DFT results

[r2SCAN + spin-orbit coupling] SnGe2F6 in C2/c, CB electrons: Seebeck coefficient (1e+18 cm⁻³ doping, 900 K) = -711 μV/K, Seebeck coefficient (1e+19 cm⁻³ doping, 900 K) = -513 μV/K, Seebeck coefficient (1e+20 cm⁻³ doping, 900 K) = -317 μV/K, Seebeck coefficient (1e+21 cm⁻³ doping, 900 K) = -136 μV/K
[HSE06 + spin-orbit coupling] Sn3TeSeS in P21/m, p-type carriers: Seebeck coefficient (1e+18 cm⁻³ doping, 900 K) = -70 μV/K, Seebeck coefficient (1e+19 cm⁻³ doping, 900 K) = 346 μV/K, Seebeck coefficient (1e+20 cm⁻³ doping, 900 K) = 239 μV/K, Seebeck coefficient (1e+21 cm⁻³ doping, 900 K) = 89 μV/K
[HSE06 + spin-orbit coupling] Na3H5Se4O16 in P-1, p-type carriers (remark: The holes are so heavy that they may hop rather than move in bands, which the calculation assumes): Seebeck coefficient (1e+18 cm⁻³ doping, 900 K) = 883 μV/K, Seebeck coefficient (1e+19 cm⁻³ doping, 900 K) = 685 μV/K, Seebeck coefficient (1e+20 cm⁻³ doping, 900 K) = 486 μV/K, Seebeck coefficient (1e+21 cm⁻³ doping, 900 K) = 288 μV/K
[HSE06 + spin-orbit coupling] Ca2TeO5 in C2/c, p-type carriers: Seebeck coefficient (1e+18 cm⁻³ doping, 900 K) = 757 μV/K, Seebeck coefficient (1e+19 cm⁻³ doping, 900 K) = 559 μV/K, Seebeck coefficient (1e+20 cm⁻³ doping, 900 K) = 362 μV/K, Seebeck coefficient (1e+21 cm⁻³ doping, 900 K) = 177 μV/K
[r2SCAN + spin-orbit coupling] ZnInGaTe2Se2 in C2, CB electrons: Seebeck coefficient (1e+18 cm⁻³ doping, 900 K) = -502 μV/K, Seebeck coefficient (1e+19 cm⁻³ doping, 900 K) = -308 μV/K, Seebeck coefficient (1e+20 cm⁻³ doping, 900 K) = -140 μV/K
[r2SCAN + spin-orbit coupling] ZnBeO2 (zinc beryllium oxide) in I-42d, p-type carriers: Seebeck coefficient (1e+18 cm⁻³ doping, 900 K) = 860 μV/K, Seebeck coefficient (1e+19 cm⁻³ doping, 900 K) = 662 μV/K, Seebeck coefficient (1e+20 cm⁻³ doping, 900 K) = 464 μV/K, Seebeck coefficient (1e+21 cm⁻³ doping, 900 K) = 272 μV/K
[r2SCAN + spin-orbit coupling] InSb2S4Cl in C2/m, CB electrons: Seebeck coefficient (1e+18 cm⁻³ doping, 900 K) = -624 μV/K, Seebeck coefficient (1e+19 cm⁻³ doping, 900 K) = -426 μV/K, Seebeck coefficient (1e+20 cm⁻³ doping, 900 K) = -229 μV/K, Seebeck coefficient (1e+21 cm⁻³ doping, 900 K) = -69 μV/K
[r2SCAN + spin-orbit coupling] Zn3InAlSe6 (zinc indium aluminum selenide) in R3, p-type carriers: Seebeck coefficient (1e+18 cm⁻³ doping, 900 K) = 673 μV/K, Seebeck coefficient (1e+19 cm⁻³ doping, 900 K) = 476 μV/K, Seebeck coefficient (1e+20 cm⁻³ doping, 900 K) = 284 μV/K, Seebeck coefficient (1e+21 cm⁻³ doping, 900 K) = 127 μV/K
[HSE06 + spin-orbit coupling] Mg2AlTaN4 (magnesium aluminum tantalum nitride) in Pmn21, p-type carriers: Seebeck coefficient (1e+18 cm⁻³ doping, 900 K) = 816 μV/K, Seebeck coefficient (1e+19 cm⁻³ doping, 900 K) = 617 μV/K, Seebeck coefficient (1e+20 cm⁻³ doping, 900 K) = 420 μV/K, Seebeck coefficient (1e+21 cm⁻³ doping, 900 K) = 229 μV/K
[HSE06 + spin-orbit coupling] Ag2SiSe3 in P21/c, p-type carriers: Seebeck coefficient (1e+18 cm⁻³ doping, 900 K) = 735 μV/K, Seebeck coefficient (1e+19 cm⁻³ doping, 900 K) = 537 μV/K, Seebeck coefficient (1e+20 cm⁻³ doping, 900 K) = 339 μV/K, Seebeck coefficient (1e+21 cm⁻³ doping, 900 K) = 148 μV/K
[HSE06 + spin-orbit coupling] barium calcium tungstate (Ba2CaWO6) in C2/m, p-type carriers: Seebeck coefficient (1e+18 cm⁻³ doping, 900 K) = 871 μV/K, Seebeck coefficient (1e+19 cm⁻³ doping, 900 K) = 673 μV/K, Seebeck coefficient (1e+20 cm⁻³ doping, 900 K) = 474 μV/K, Seebeck coefficient (1e+21 cm⁻³ doping, 900 K) = 276 μV/K
[r2SCAN + spin-orbit coupling] NaPTeO5 in P-1, CB electrons: Seebeck coefficient (1e+18 cm⁻³ doping, 900 K) = -733 μV/K, Seebeck coefficient (1e+19 cm⁻³ doping, 900 K) = -534 μV/K, Seebeck coefficient (1e+20 cm⁻³ doping, 900 K) = -337 μV/K, Seebeck coefficient (1e+21 cm⁻³ doping, 900 K) = -144 μV/K
[HSE06 + spin-orbit coupling] Bi2Ge3Se6 in R3m, p-type carriers: Seebeck coefficient (1e+18 cm⁻³ doping, 900 K) = -10 μV/K, Seebeck coefficient (1e+19 cm⁻³ doping, 900 K) = -10 μV/K, Seebeck coefficient (1e+20 cm⁻³ doping, 900 K) = -8 μV/K, Seebeck coefficient (1e+21 cm⁻³ doping, 900 K) = 10 μV/K
[HSE06 + spin-orbit coupling] Sr4Bi2O (strontium bismuth oxide) in P21/m, CB electrons: Seebeck coefficient (1e+18 cm⁻³ doping, 900 K) = -111 μV/K, Seebeck coefficient (1e+19 cm⁻³ doping, 900 K) = -148 μV/K, Seebeck coefficient (1e+20 cm⁻³ doping, 900 K) = -97 μV/K
[r2SCAN + spin-orbit coupling] tribarium silicate (Ba3SiO5) in I4/mcm, p-type carriers: Seebeck coefficient (1e+18 cm⁻³ doping, 900 K) = 828 μV/K, Seebeck coefficient (1e+19 cm⁻³ doping, 900 K) = 630 μV/K, Seebeck coefficient (1e+20 cm⁻³ doping, 900 K) = 431 μV/K, Seebeck coefficient (1e+21 cm⁻³ doping, 900 K) = 232 μV/K
[r2SCAN + spin-orbit coupling] Ag2AuAsS4 in I-4, p-type carriers (remark: The undoped crystal's own electrons and holes change the coefficient by 10 μV/K or more up to 10¹⁸ per cm³ at 300 K, up to 10¹⁹ at 600 K and up to 10²⁰ at 900 K, and the second set's often at heavier doping and lower temperature too. Those values, of which some even have their sign reversed, hang on the gap, and on giving electrons and holes the same relaxation time. r2SCAN usually makes a gap too narrow. HSE06 gives these bands a gap of 0.83 eV): Seebeck coefficient (1e+18 cm⁻³ doping, 900 K) = -82 μV/K, Seebeck coefficient (1e+19 cm⁻³ doping, 900 K) = -39 μV/K, Seebeck coefficient (1e+20 cm⁻³ doping, 900 K) = 281 μV/K, Seebeck coefficient (1e+21 cm⁻³ doping, 900 K) = 199 μV/K
[r2SCAN + spin-orbit coupling] CaAs2 (calcium arsenide) in P21/m, CB electrons (remark: The undoped crystal's own electrons and holes change the coefficient by 10 μV/K or more up to 10¹⁹ per cm³ at 300 K, up to 10²⁰ at 600 K and up to 10²⁰ at 900 K, and the second set's often at heavier doping and lower temperature too. Those values hang on the overlap, and on giving electrons and holes the same relaxation time. r2SCAN can close a real gap): Seebeck coefficient (1e+18 cm⁻³ doping, 900 K) = -42 μV/K, Seebeck coefficient (1e+19 cm⁻³ doping, 900 K) = -59 μV/K, Seebeck coefficient (1e+20 cm⁻³ doping, 900 K) = -157 μV/K, Seebeck coefficient (1e+21 cm⁻³ doping, 900 K) = -116 μV/K
[r2SCAN + spin-orbit coupling] lead dioxide (PbO2) in C2/m, p-type carriers (remark: The undoped crystal's own electrons and holes change the coefficient by 10 μV/K or more up to 10¹⁹ per cm³ at 300 K, up to 10²⁰ at 600 K and up to 10²¹ at 900 K, and the second set's often at heavier doping and lower temperature too. Those values, of which some even have their sign reversed, hang on the gap, and on giving electrons and holes the same relaxation time. r2SCAN usually makes a gap too narrow. HSE06 gives these bands a gap of 0.77 eV): Seebeck coefficient (1e+18 cm⁻³ doping, 900 K) = -100 μV/K, Seebeck coefficient (1e+19 cm⁻³ doping, 900 K) = -99 μV/K, Seebeck coefficient (1e+20 cm⁻³ doping, 900 K) = -58 μV/K, Seebeck coefficient (1e+21 cm⁻³ doping, 900 K) = 188 μV/K
[HSE06 + spin-orbit coupling] Sr4Sn4O11 (strontium tin oxide) in P1, CB electrons: Seebeck coefficient (1e+18 cm⁻³ doping, 900 K) = -707 μV/K, Seebeck coefficient (1e+19 cm⁻³ doping, 900 K) = -509 μV/K, Seebeck coefficient (1e+20 cm⁻³ doping, 900 K) = -314 μV/K, Seebeck coefficient (1e+21 cm⁻³ doping, 900 K) = -132 μV/K
[r2SCAN + spin-orbit coupling] SrYAgS3 (strontium yttrium silver sulfide) in C2/m, CB electrons: Seebeck coefficient (1e+18 cm⁻³ doping, 900 K) = -551 μV/K, Seebeck coefficient (1e+19 cm⁻³ doping, 900 K) = -357 μV/K, Seebeck coefficient (1e+20 cm⁻³ doping, 900 K) = -173 μV/K
[r2SCAN + spin-orbit coupling] strontium metavanadate (SrV2O6) in C2/c, p-type carriers (remark: The holes are so heavy that they may hop rather than move in bands, which the calculation assumes): Seebeck coefficient (1e+18 cm⁻³ doping, 900 K) = 913 μV/K, Seebeck coefficient (1e+19 cm⁻³ doping, 900 K) = 714 μV/K, Seebeck coefficient (1e+20 cm⁻³ doping, 900 K) = 516 μV/K, Seebeck coefficient (1e+21 cm⁻³ doping, 900 K) = 319 μV/K
[r2SCAN + spin-orbit coupling] vacancy-ordered double perovskite rubidium hexabromotitanate(IV), CB electrons (remark: The undoped crystal's own electrons and holes change the coefficient by 10 μV/K or more up to 10¹⁸ per cm³ at 900 K, and the second set's often at heavier doping and lower temperature too. Those values hang on the gap, and on giving electrons and holes the same relaxation time. r2SCAN usually makes a gap too narrow. HSE06 gives these bands a gap of 2.51 eV): Seebeck coefficient (1e+18 cm⁻³ doping, 900 K) = -803 μV/K, Seebeck coefficient (1e+19 cm⁻³ doping, 900 K) = -620 μV/K, Seebeck coefficient (1e+20 cm⁻³ doping, 900 K) = -422 μV/K, Seebeck coefficient (1e+21 cm⁻³ doping, 900 K) = -223 μV/K
[HSE06 + spin-orbit coupling] Ba2CaSeO6 in Fm-3m, holes: Seebeck coefficient (1e+18 cm⁻³ doping, 900 K) = 861 μV/K, Seebeck coefficient (1e+19 cm⁻³ doping, 900 K) = 663 μV/K, Seebeck coefficient (1e+20 cm⁻³ doping, 900 K) = 464 μV/K, Seebeck coefficient (1e+21 cm⁻³ doping, 900 K) = 266 μV/K
[HSE06 + spin-orbit coupling] ZnTi(SO4)3 in R3c, electrons: Seebeck coefficient (1e+18 cm⁻³ doping, 900 K) = -806 μV/K, Seebeck coefficient (1e+19 cm⁻³ doping, 900 K) = -608 μV/K, Seebeck coefficient (1e+20 cm⁻³ doping, 900 K) = -409 μV/K, Seebeck coefficient (1e+21 cm⁻³ doping, 900 K) = -209 μV/K